* Cs5CuO2Te [P4/mmm], at 0.5 GPa: r2SCAN+D3(BJ)-ATM cell volume per atom 36.3 Å³/atom